Relaxed structures from a DFT study of B on Si's site near the interface of SiO2 on the polar faces of 4H-SiC

They can include metastable forms and reference structures, such as a clean host or a free molecule. Learned potentials proposed many of the starting structures, and made any amorphous part.

A periodic cell (BC91H8O63Si119, charge -1), relaxed in r2SCAN:
282
Lattice="11.0972 0 0 -0.4268 11.089 0 -0.8096 0.6209 25.9901" pbc="T T T"
O 8.394 6.544 0.352
C 4.135 4.648 0.513
C 9.548 5.771 0.464
C 4.968 1.657 0.637
C 3.171 7.636 0.643
C 7.98 1.044 0.749
C 6.154 6.977 0.75
C 8.205 8.998 0.743
C 10.866 0.053 0.759
C 1.943 2.348 0.761
C 10.108 2.94 0.805
C 7.117 3.926 0.766
C 1.108 5.233 0.754
C 0.185 8.265 0.793
C 5.296 9.847 0.791
C 2.333 10.553 0.752
Si 3.672 2.911 1.228
Si 2.833 5.847 1.18
Si 6.638 2.206 1.336
Si 8.87 4.239 1.333
Si 5.826 5.203 1.279
B 7.698 7.452 1.269
Si 4.865 8.12 1.344
Si 1.894 8.816 1.336
Si 7.034 10.327 1.272
Si 1.473 0.636 1.371
Si 0.676 3.531 1.398
Si -0.121 6.525 1.368
Si 9.937 9.439 1.363
Si 4.045 11.065 1.353
Si 9.669 1.299 1.5
C 2.784 5.842 3.131
C 7.887 7.319 3.058
C 6.617 2.158 3.225
C 3.648 2.9 3.16
C 8.781 4.349 3.215
C 5.758 5.118 3.18
C -0.202 6.554 3.236
C 4.882 8.087 3.225
C 1.915 8.805 3.225
C 10.009 9.511 3.246
C 7.04 10.318 3.192
C 4.046 11.045 3.236
C 1.485 0.658 3.255
C 9.623 1.369 3.334
C 0.655 3.59 3.271
Si 6.187 0.432 3.848
Si 3.2 1.181 3.846
Si 5.339 3.398 3.823
Si 2.371 4.124 3.815
Si 7.48 5.621 3.765
Si 4.48 6.348 3.81
Si 1.51 7.067 3.825
Si 9.566 7.781 3.801
Si 6.628 8.55 3.774
Si 0.229 1.882 3.915
Si 8.325 2.634 3.862
Si 10.474 4.836 3.861
Si 3.619 9.313 3.857
Si 0.623 10.015 3.863
Si 8.736 10.735 3.887
C 6.184 0.418 5.747
C 5.333 3.382 5.732
C 2.364 4.124 5.731
C 10.465 4.845 5.749
C 7.469 5.599 5.697
C 4.474 6.343 5.72
C 1.507 7.07 5.73
C 9.595 7.795 5.722
C 6.613 8.557 5.704
C 3.198 1.173 5.755
C 0.218 1.891 5.792
C 8.316 2.631 5.753
C 3.62 9.307 5.756
C 0.634 10.025 5.765
C 8.738 10.749 5.772
Si 8.745 4.365 6.341
Si 5.758 5.114 6.331
Si -0.206 6.577 6.341
Si 7.883 7.322 6.328
Si 4.907 8.068 6.346
Si 1.496 0.663 6.392
Si 9.593 1.391 6.37
Si 6.604 2.138 6.36
Si 3.633 2.893 6.374
Si 0.658 3.626 6.365
Si 2.781 5.845 6.365
Si 1.92 8.795 6.373
Si 10.021 9.517 6.37
Si 7.029 10.268 6.371
Si 4.051 11.027 6.379
C 9.59 1.39 8.25
C 8.745 4.359 8.232
C 5.746 5.113 8.228
C -0.2 6.582 8.23
C 7.877 7.33 8.22
C 1.493 0.668 8.288
C 6.597 2.127 8.252
C 3.629 2.886 8.28
C 0.658 3.627 8.251
C 2.774 5.843 8.271
C 4.902 8.065 8.254
C 1.92 8.796 8.272
C 10.023 9.53 8.268
C 7.026 10.277 8.275
C 4.048 11.022 8.283
Si 10.051 3.107 8.837
Si 7.008 3.86 8.824
Si 9.175 6.114 8.811
Si 7.886 0.915 8.902
Si 4.898 1.652 8.93
Si 1.924 2.401 8.915
Si 4.051 4.61 8.903
Si 1.066 5.348 8.896
Si 6.18 6.832 8.872
Si 3.204 7.567 8.904
Si 0.21 8.299 8.888
Si 8.308 9.043 8.888
Si 5.322 9.783 8.911
Si 2.345 10.522 8.908
Si -0.652 11.262 8.895
C 10.061 3.095 10.706
C 6.996 3.849 10.682
C 9.172 6.119 10.668
C 7.888 0.921 10.822
C 1.918 2.408 10.828
C 4.05 4.609 10.82
C 1.062 5.343 10.814
C 6.177 6.83 10.779
C 3.204 7.568 10.818
C 0.204 8.295 10.786
C 8.305 9.045 10.792
C 5.319 9.784 10.824
C 2.337 10.524 10.803
C -0.658 11.272 10.794
C 4.891 1.65 10.867
Si 8.743 4.355 11.099
Si 1.482 0.674 11.408
Si 9.597 1.425 11.445
Si 6.616 2.164 11.446
Si 5.782 5.093 11.385
Si 2.774 5.843 11.449
Si -0.248 6.561 11.391
Si 7.892 7.299 11.383
Si 1.906 8.799 11.416
Si 10.023 9.542 11.392
Si 7.029 10.28 11.439
Si 3.611 2.901 11.497
Si 0.614 3.621 11.451
Si 4.912 8.06 11.46
Si 4.031 10.998 11.478
C 8.747 4.339 12.826
C 1.483 0.676 13.271
C 5.822 5.08 13.272
C -0.278 6.533 13.299
C 7.908 7.271 13.286
C 1.885 8.796 13.296
C 10.022 9.558 13.267
C 7.025 10.281 13.336
C 9.591 1.452 13.432
C 6.627 2.178 13.385
C 0.572 3.624 13.413
C 2.79 5.857 13.362
C 4.925 8.054 13.412
C 4.025 10.98 13.408
C 3.589 2.918 13.47
Si 7.644 5.438 13.801
Si 9.603 7.815 13.85
Si 8.363 2.879 13.883
Si 10.203 4.793 13.853
Si 4.561 6.297 13.927
Si 1.427 7.072 13.898
Si 0.623 10.043 13.89
Si 8.736 10.777 13.934
Si 6.173 0.432 13.973
Si 3.166 1.144 13.975
Si 0.231 1.872 13.998
Si 5.355 3.413 13.966
Si 2.253 4.194 14.047
Si 6.669 8.527 13.968
Si 3.561 9.215 14.038
C 8.727 4.407 15.153
H 1.266 7.145 15.345
O 9.545 7.946 15.483
O 0.669 10.206 15.54
O 6.045 0.462 15.592
O 2.952 1.019 15.61
O 5.517 3.623 15.601
O 4.793 6.16 15.56
O 6.995 8.564 15.605
O 8.742 10.519 15.57
O 0.428 1.655 15.664
O 1.993 4.479 15.668
O 3.325 8.945 15.66
Si 8.495 9.008 16.138
Si 1.524 0.536 16.239
H 8.707 4.447 16.239
Si 5.186 4.91 16.529
H 10.372 1.758 17.09
Si 2.398 5.13 17.107
O 2.449 6.746 17.1
Si 3.072 8.248 17.12
Si 6.194 0.773 17.158
O 7.416 1.815 17.334
O 3.878 4.56 17.415
O 6.273 5.283 17.661
O 8.768 8.953 17.706
O 4.852 1.473 17.767
O 4.531 8.194 17.8
O 1.196 11.484 17.846
O 9.985 1.526 17.945
O 6.063 10.425 17.864
O 2.071 9.095 18.075
O 1.493 4.594 18.336
Si 8.585 2.156 18.401
O 8.722 3.775 18.558
Si 5.575 9.082 18.641
O 8.954 6.479 18.72
Si 8.39 7.987 18.944
O 6.776 8.073 19.026
Si 1.466 10.309 18.967
Si 4.538 2.235 19.174
O 2.987 2.66 19.348
Si 5.88 5.047 19.259
O 5.496 3.49 19.422
Si 8.701 5.082 19.521
Si 1.85 3.752 19.694
H 4.82 5.938 19.721
O 0.08 9.976 19.724
O 8.14 1.43 19.777
O 4.866 9.569 19.993
O 7.217 5.251 20.149
O 0.499 3.016 20.207
O 2.514 10.667 20.169
O 4.957 1.175 20.309
O 9.026 8.589 20.284
O 9.784 4.875 20.696
Si 4.061 10.771 20.692
O 2.329 4.75 20.908
Si 10.07 9.67 20.872
Si 8.644 1.152 21.285
Si -0.539 3.591 21.332
O 9.245 10.989 21.313
O 9.481 2.472 21.725
O 0.789 6.641 21.934
O 7.329 0.912 22.206
O -0.348 8.997 22.175
O 4.508 10.668 22.24
Si 1.565 5.255 22.268
O 0.392 4.138 22.558
Si 0.04 7.646 22.962
Si 5.614 11.52 23.093
O 2.533 5.547 23.528
O 9.795 6.963 23.622
O 5.223 1.602 23.812
O 1.12 7.947 24.125
O 4.091 3.722 24.204
O 8.82 4.498 24.217
O 6.671 8.272 24.223
O 9.771 2.008 24.299
O 5.109 6.013 24.344
O 3.935 8.165 24.278
O 2.404 10.12 24.329
O 6.151 10.673 24.336
O 0.008 11.225 24.328
O 2.634 1.585 24.368
O 8.694 10.361 24.354
Si 3.704 5.206 24.62
Si 4.082 2.229 24.747
Si 9.566 5.862 24.814
Si 2.458 8.569 24.793
Si 5.348 7.544 24.872
Si 7.292 9.662 24.881
Si 1.51 11.317 24.902
Si 9.635 11.601 24.89
Si 8.831 3.092 25.073
O 7.466 2.134 25.337
O 0.023 5.56 25.317
H 1.031 3 25.659
H 6.312 4.531 25.661
H -0.64 8.868 25.687
H 4.461 10.463 25.69

A periodic cell (BC91H8O63Si119, charge -1), relaxed in r2SCAN:
282
Lattice="11.0972 0 0 -0.4268 11.089 0 -0.8096 0.6209 25.9901" pbc="T T T"
C 4.065 4.649 0.509
C 4.929 1.633 0.647
C 3.186 7.624 0.638
C 7.958 1.023 0.735
C 0.939 5.318 0.736
C 6.278 6.889 0.745
C 8.251 8.906 0.748
C 10.835 0.106 0.77
C 1.879 2.387 0.758
C 9.996 3.073 0.789
C 7.027 3.885 0.782
C 0.186 8.293 0.804
C 5.303 9.811 0.786
C 2.315 10.56 0.756
C 9.078 6.169 0.88
Si 3.627 2.906 1.229
Si 2.742 5.86 1.167
Si 6.6 2.168 1.342
Si 5.77 5.168 1.292
Si 4.93 8.064 1.328
Si 1.898 8.813 1.339
Si 7.051 10.268 1.263
Si 1.449 0.658 1.373
Si 0.592 3.587 1.377
Si 8.716 4.372 1.392
Si -0.281 6.603 1.436
B 7.864 7.313 1.366
Si 9.945 9.468 1.369
Si 4.036 11.036 1.355
Si 9.624 1.372 1.49
C 2.747 5.843 3.126
C 7.875 7.318 3.128
C 6.593 2.148 3.233
C 3.619 2.898 3.16
C 5.728 5.111 3.195
C 4.881 8.07 3.216
C 1.905 8.805 3.231
C 7.034 10.308 3.188
C 4.034 11.034 3.238
C 1.467 0.667 3.257
C 9.598 1.389 3.328
C 0.616 3.61 3.261
C 8.731 4.357 3.267
C -0.224 6.574 3.292
C 9.999 9.52 3.257
Si 6.174 0.422 3.848
Si 3.184 1.177 3.846
Si 5.313 3.39 3.83
Si 2.338 4.127 3.812
Si 7.444 5.626 3.816
Si 4.451 6.341 3.811
Si 1.491 7.072 3.841
Si 6.615 8.546 3.793
Si 0.207 1.895 3.911
Si 8.296 2.637 3.88
Si 10.439 4.848 3.882
Si 9.549 7.796 3.85
Si 3.612 9.301 3.852
Si 0.613 10.021 3.868
Si 8.725 10.746 3.885
C 6.169 0.415 5.749
C 5.313 3.38 5.74
C 2.342 4.125 5.732
C 7.442 5.602 5.732
C 4.452 6.342 5.725
C 1.492 7.073 5.745
C 6.594 8.56 5.72
C 3.183 1.172 5.756
C 0.2 1.897 5.792
C 8.295 2.631 5.768
C 10.442 4.849 5.768
C 9.577 7.806 5.756
C 3.608 9.303 5.755
C 0.621 10.028 5.771
C 8.724 10.755 5.774
Si 5.733 5.113 6.346
Si 1.48 0.667 6.394
Si 9.577 1.395 6.377
Si 6.585 2.136 6.368
Si 3.613 2.893 6.377
Si 0.638 3.629 6.373
Si 8.724 4.365 6.359
Si 2.762 5.845 6.373
Si -0.222 6.581 6.357
Si 7.864 7.327 6.351
Si 4.89 8.066 6.355
Si 1.908 8.797 6.38
Si 10.007 9.527 6.384
Si 7.015 10.271 6.379
Si 4.037 11.024 6.38
C 8.73 4.359 8.247
C 5.728 5.112 8.241
C -0.214 6.584 8.244
C 7.862 7.333 8.237
C 1.479 0.671 8.292
C 9.577 1.392 8.257
C 6.581 2.127 8.259
C 3.613 2.886 8.284
C 0.644 3.629 8.259
C 2.759 5.843 8.279
C 4.888 8.065 8.262
C 1.907 8.798 8.279
C 10.011 9.535 8.279
C 7.014 10.279 8.283
C 4.034 11.021 8.286
Si 10.037 3.108 8.847
Si 6.992 3.86 8.834
Si 9.161 6.116 8.824
Si 7.873 0.917 8.91
Si 4.883 1.652 8.934
Si 1.909 2.402 8.921
Si 4.035 4.61 8.912
Si 1.052 5.349 8.905
Si 6.165 6.832 8.883
Si 3.19 7.567 8.911
Si 0.197 8.302 8.897
Si 8.296 9.046 8.899
Si 5.309 9.784 8.916
Si 2.332 10.524 8.912
Si -0.665 11.266 8.903
C 10.05 3.096 10.714
C 6.984 3.85 10.691
C 9.162 6.12 10.679
C 7.878 0.923 10.828
C 1.907 2.41 10.834
C 4.038 4.61 10.827
C 1.051 5.344 10.823
C 6.166 6.831 10.788
C 3.193 7.569 10.825
C 0.193 8.297 10.795
C 8.296 9.047 10.801
C 5.309 9.785 10.828
C 2.327 10.525 10.807
C -0.668 11.275 10.802
C 4.88 1.651 10.871
Si 8.732 4.356 11.107
Si 1.472 0.676 11.413
Si 5.771 5.094 11.392
Si -0.258 6.563 11.4
Si 7.881 7.301 11.391
Si 1.897 8.8 11.422
Si 10.013 9.544 11.4
Si 7.02 10.28 11.444
Si 9.587 1.426 11.454
Si 6.606 2.165 11.452
Si 3.601 2.902 11.501
Si 0.603 3.623 11.458
Si 2.764 5.845 11.457
Si 4.901 8.061 11.465
Si 4.022 10.999 11.481
C 8.738 4.34 12.833
C 1.476 0.678 13.275
C 5.815 5.081 13.278
C -0.285 6.535 13.307
C 7.9 7.272 13.293
C 1.878 8.797 13.303
C 10.016 9.559 13.275
C 7.02 10.28 13.338
C 9.584 1.453 13.441
C 6.619 2.177 13.39
C 0.565 3.626 13.419
C 2.783 5.859 13.368
C 4.919 8.055 13.415
C 4.02 10.981 13.41
C 3.583 2.921 13.471
Si 7.636 5.439 13.807
Si 8.355 2.88 13.89
Si 10.195 4.794 13.861
Si 4.554 6.298 13.932
Si 1.42 7.073 13.905
Si 9.596 7.816 13.857
Si 0.618 10.046 13.896
Si 8.729 10.778 13.94
Si 6.169 0.429 13.974
Si 3.163 1.147 13.971
Si 0.226 1.874 14.004
Si 5.348 3.412 13.97
Si 6.662 8.527 13.973
Si 3.557 9.216 14.042
Si 2.247 4.196 14.051
C 8.718 4.407 15.159
H 1.261 7.146 15.353
O 9.538 7.947 15.491
O 0.673 10.212 15.546
O 6.057 0.441 15.593
O 2.959 1.028 15.606
O 5.511 3.622 15.605
O 4.791 6.162 15.565
O 6.988 8.565 15.61
O 8.734 10.521 15.576
O 0.431 1.659 15.669
O 1.994 4.481 15.672
O 3.33 8.942 15.663
Si 8.487 9.009 16.144
Si 1.534 0.545 16.236
H 8.697 4.447 16.246
Si 5.187 4.911 16.531
H 10.389 1.745 17.108
Si 2.4 5.13 17.111
O 2.447 6.747 17.11
Si 3.084 8.244 17.124
Si 6.217 0.748 17.158
O 7.439 1.788 17.335
O 3.881 4.564 17.42
O 6.277 5.279 17.661
O 8.76 8.955 17.711
O 4.877 1.446 17.763
O 4.548 8.176 17.796
O 1.231 11.501 17.838
O 6.083 10.403 17.87
O 10.005 1.517 17.966
O 2.098 9.105 18.079
O 1.501 4.578 18.338
Si 8.599 2.147 18.406
O 8.726 3.77 18.533
Si 5.583 9.066 18.647
O 8.954 6.478 18.71
Si 8.399 7.986 18.951
Si 1.488 10.325 18.958
O 6.786 8.065 19.054
Si 4.554 2.21 19.163
O 2.993 2.605 19.298
Si 5.885 5.035 19.259
O 5.493 3.479 19.415
Si 8.707 5.074 19.5
Si 1.88 3.708 19.671
H 4.832 5.929 19.729
O 0.073 10.017 19.662
O 8.151 1.445 19.794
O 4.857 9.556 19.988
O 7.228 5.231 20.142
O 0.523 2.998 20.203
O 2.517 10.668 20.183
O 4.972 1.163 20.311
O 9.06 8.587 20.281
O 9.802 4.867 20.66
Si 4.07 10.763 20.699
Si -0.996 9.69 20.836
O 2.426 4.663 20.887
Si 8.665 1.159 21.299
Si -0.515 3.599 21.314
O 9.259 10.985 21.314
O 9.52 2.472 21.733
O 1.021 6.689 21.775
O -0.22 9.027 22.089
O 7.353 0.918 22.23
Si 1.649 5.251 22.199
O 4.54 10.654 22.242
O 0.417 4.205 22.51
Si 0.184 7.637 22.794
Si 5.637 11.503 23.113
O 9.936 6.828 23.235
O 2.545 5.517 23.513
O 5.218 1.563 23.838
O 8.803 4.49 24.115
O 1.159 7.907 24.059
O 4.102 3.701 24.225
O 6.676 8.247 24.235
O 9.754 2.045 24.327
O 5.094 5.991 24.333
O 3.959 8.171 24.313
O 2.378 10.106 24.332
O 6.179 10.647 24.349
O -0.01 11.255 24.336
O 2.625 1.575 24.362
O 8.701 10.373 24.365
Si 9.53 5.923 24.515
Si 3.693 5.184 24.623
Si 4.073 2.204 24.757
Si 2.46 8.554 24.786
Si 5.366 7.51 24.873
Si 7.321 9.625 24.889
Si 1.494 11.314 24.905
Si 9.618 11.632 24.901
Si 8.785 3.142 25.055
O 7.437 2.151 25.325
O -0.135 5.693 25.294
O 8.493 6.809 25.394
H 0.989 3.018 25.652
H 6.256 4.505 25.678
H -0.653 8.861 25.7
H 4.466 10.437 25.684

A periodic cell (BC91H8O63Si119, net moment 1 μB), relaxed in r2SCAN:
282
Lattice="11.0972 0 0 -0.4268 11.089 0 -0.8096 0.6209 25.9901" pbc="T T T"
C 4.083 4.652 0.515
C 4.928 1.634 0.648
C 3.183 7.624 0.632
C 7.96 1.027 0.729
C 0.982 5.292 0.717
C 9.306 5.945 0.74
C 10.838 0.083 0.773
C 1.888 2.377 0.755
C 10.018 3.025 0.773
C 7.029 3.881 0.775
C 6.28 6.916 0.772
C 0.187 8.293 0.795
C 8.222 8.909 0.775
C 5.295 9.821 0.787
C 2.317 10.56 0.755
Si 3.631 2.905 1.236
Si 2.766 5.856 1.172
Si 6.591 2.167 1.345
Si 5.776 5.164 1.308
Si 4.893 8.09 1.343
Si 1.9 8.822 1.341
Si 7.026 10.306 1.278
Si 1.452 0.652 1.378
Si 0.604 3.57 1.377
Si 8.727 4.286 1.381
Si -0.208 6.604 1.433
Si 9.948 9.463 1.389
Si 4.028 11.046 1.364
Si 9.631 1.346 1.492
B 7.62 7.558 1.483
C 2.743 5.848 3.123
C 7.851 7.342 3.105
C 6.589 2.155 3.231
C 3.616 2.903 3.162
C 8.731 4.362 3.246
C 5.721 5.116 3.196
C 4.867 8.081 3.221
C 1.898 8.81 3.228
C 7.024 10.322 3.193
C 4.028 11.041 3.241
C 1.463 0.671 3.257
C 9.595 1.391 3.326
C 0.614 3.612 3.253
C -0.233 6.577 3.276
C 9.995 9.527 3.261
Si 5.307 3.393 3.839
Si 2.336 4.13 3.817
Si 7.433 5.625 3.806
Si 4.442 6.347 3.821
Si 1.487 7.078 3.847
Si 9.548 7.81 3.846
Si 6.584 8.578 3.822
Si 6.163 0.436 3.861
Si 3.178 1.183 3.855
Si 0.204 1.898 3.915
Si 8.292 2.639 3.884
Si 10.438 4.848 3.877
Si 3.598 9.313 3.866
Si 0.611 10.029 3.877
Si 8.719 10.755 3.896
C 5.309 3.386 5.739
C 2.338 4.13 5.729
C 7.441 5.612 5.715
C 4.447 6.349 5.724
C 1.485 7.079 5.742
C 9.569 7.809 5.744
C 6.587 8.568 5.726
C 6.164 0.423 5.753
C 3.178 1.178 5.758
C 0.196 1.902 5.79
C 8.291 2.639 5.764
C 10.438 4.854 5.758
C 3.601 9.31 5.759
C 0.615 10.034 5.771
C 8.718 10.762 5.776
Si 5.73 5.12 6.348
Si 1.476 0.673 6.402
Si 9.573 1.402 6.383
Si 6.581 2.144 6.376
Si 3.609 2.899 6.384
Si 0.634 3.634 6.376
Si 8.721 4.372 6.359
Si 2.756 5.85 6.378
Si -0.228 6.585 6.359
Si 7.859 7.332 6.355
Si 4.88 8.072 6.366
Si 1.901 8.803 6.388
Si 10.002 9.533 6.388
Si 7.01 10.283 6.391
Si 4.031 11.032 6.39
C 8.726 4.367 8.241
C 5.726 5.12 8.236
C -0.219 6.59 8.239
C 7.858 7.339 8.233
C 1.475 0.677 8.292
C 9.573 1.399 8.256
C 6.578 2.135 8.259
C 3.61 2.893 8.284
C 0.639 3.636 8.256
C 2.755 5.849 8.277
C 4.883 8.071 8.263
C 1.903 8.804 8.279
C 10.006 9.54 8.276
C 7.01 10.286 8.284
C 4.03 11.028 8.288
Si 10.034 3.115 8.849
Si 6.99 3.867 8.836
Si 9.158 6.122 8.826
Si 7.87 0.925 8.916
Si 4.879 1.659 8.94
Si 1.905 2.409 8.925
Si 4.031 4.617 8.915
Si 1.048 5.355 8.909
Si 6.161 6.838 8.887
Si 3.185 7.573 8.917
Si 0.193 8.308 8.901
Si 8.293 9.052 8.903
Si 5.305 9.791 8.923
Si 2.327 10.53 8.918
Si -0.669 11.272 8.907
C 10.047 3.103 10.713
C 6.982 3.856 10.69
C 9.159 6.127 10.677
C 7.875 0.929 10.828
C 1.904 2.417 10.833
C 4.035 4.617 10.825
C 1.048 5.351 10.821
C 6.163 6.837 10.787
C 3.19 7.575 10.825
C 0.19 8.303 10.794
C 8.293 9.052 10.8
C 5.307 9.791 10.829
C 2.324 10.531 10.808
C -0.671 11.281 10.801
C 4.877 1.658 10.87
Si 8.729 4.362 11.109
Si 1.469 0.682 11.416
Si 5.768 5.1 11.395
Si -0.261 6.569 11.403
Si 7.879 7.306 11.394
Si 1.894 8.806 11.426
Si 10.011 9.55 11.403
Si 7.018 10.286 11.447
Si 9.584 1.433 11.457
Si 6.603 2.171 11.455
Si 3.598 2.909 11.504
Si 0.6 3.629 11.461
Si 2.761 5.851 11.46
Si 4.899 8.067 11.469
Si 4.019 11.005 11.485
C 8.737 4.346 12.834
C 1.475 0.684 13.275
C 5.813 5.086 13.277
C -0.287 6.541 13.307
C 7.899 7.278 13.293
C 1.876 8.803 13.303
C 10.015 9.566 13.275
C 7.019 10.286 13.337
C 9.582 1.459 13.44
C 6.618 2.183 13.39
C 0.563 3.632 13.419
C 2.781 5.865 13.369
C 4.917 8.061 13.415
C 4.019 10.987 13.41
C 3.581 2.927 13.469
Si 7.634 5.445 13.809
Si 8.353 2.886 13.892
Si 10.193 4.8 13.863
Si 4.553 6.304 13.934
Si 1.418 7.079 13.907
Si 9.594 7.822 13.858
Si 0.617 10.052 13.898
Si 8.728 10.784 13.942
Si 6.168 0.435 13.974
Si 3.162 1.154 13.971
Si 0.224 1.88 14.006
Si 5.346 3.418 13.971
Si 6.661 8.533 13.975
Si 3.555 9.222 14.043
Si 2.246 4.201 14.053
C 8.716 4.414 15.16
H 1.259 7.151 15.355
O 9.538 7.953 15.491
O 0.673 10.219 15.546
O 6.063 0.444 15.592
O 2.959 1.036 15.605
O 5.511 3.627 15.605
O 4.793 6.167 15.565
O 6.988 8.571 15.61
O 8.733 10.527 15.576
O 0.429 1.665 15.669
O 1.996 4.484 15.673
O 3.329 8.946 15.663
Si 8.487 9.015 16.145
Si 1.535 0.552 16.235
H 8.695 4.454 16.246
Si 5.19 4.917 16.532
H 10.394 1.741 17.116
Si 2.403 5.134 17.111
O 2.445 6.751 17.108
Si 3.085 8.247 17.123
Si 6.226 0.746 17.157
O 7.447 1.786 17.339
O 3.885 4.572 17.423
O 6.284 5.282 17.66
O 8.762 8.961 17.712
O 4.886 1.442 17.764
O 4.549 8.176 17.794
O 1.234 11.51 17.837
O 6.092 10.4 17.868
O 10.012 1.516 17.977
O 2.1 9.11 18.079
O 1.509 4.581 18.342
Si 8.606 2.148 18.409
O 8.735 3.771 18.536
Si 5.588 9.064 18.642
O 8.963 6.482 18.712
Si 8.402 7.989 18.949
Si 1.492 10.333 18.952
O 6.789 8.063 19.054
Si 4.566 2.21 19.16
O 3.003 2.597 19.292
Si 5.892 5.038 19.257
O 5.501 3.481 19.415
Si 8.712 5.077 19.497
Si 1.895 3.701 19.664
H 4.84 5.931 19.73
O 0.075 10.028 19.66
O 8.158 1.451 19.803
O 4.864 9.556 19.986
O 7.235 5.232 20.143
O 0.538 3 20.21
O 2.52 10.672 20.181
O 4.981 1.166 20.314
O 9.061 8.594 20.282
O 9.809 4.872 20.661
Si 4.075 10.764 20.687
Si -0.993 9.698 20.826
O 2.454 4.647 20.888
Si 8.676 1.166 21.303
Si -0.504 3.606 21.308
O 9.265 10.987 21.333
O 9.535 2.478 21.742
O 1.08 6.701 21.755
O -0.21 9.029 22.079
O 7.367 0.924 22.249
Si 1.678 5.251 22.184
O 4.543 10.653 22.236
O 0.427 4.229 22.508
Si 0.225 7.643 22.757
Si 5.639 11.499 23.1
O 9.989 6.797 23.192
O 2.566 5.518 23.513
O 5.222 1.543 23.857
O 1.176 7.914 24.046
O 8.868 4.429 24.078
O 4.126 3.701 24.233
O 9.76 1.991 24.317
O 3.98 8.183 24.322
O 6.72 8.209 24.274
O 2.405 10.115 24.338
O 6.173 10.619 24.337
O -0.001 11.212 24.341
O 2.618 1.583 24.365
Si 9.621 5.846 24.433
O 5.109 5.995 24.376
O 8.707 10.326 24.409
Si 3.702 5.181 24.627
Si 4.074 2.201 24.755
Si 2.471 8.56 24.776
Si 5.374 7.518 24.883
Si 7.308 9.618 24.897
Si 1.503 11.313 24.902
Si 9.633 11.593 24.908
Si 8.805 3.095 25.039
O 7.439 2.134 25.321
O -0.08 5.68 25.281
O 8.558 6.7 25.354
H 0.999 3.008 25.649
H 6.25 4.494 25.671
H -0.648 8.867 25.691
H 4.456 10.451 25.685
